Simulation summary

At the a search for hops corrected in HSE06 (with a learned potential, which alone relaxed some or all structures) level, LiFeO2 [Fd-3m] (ion: Li, by: vacancy, directions: 1) shows a HSE06 migration energy for vacancy-mediated Li diffusion along the most favorable pathway of 0.29 eV.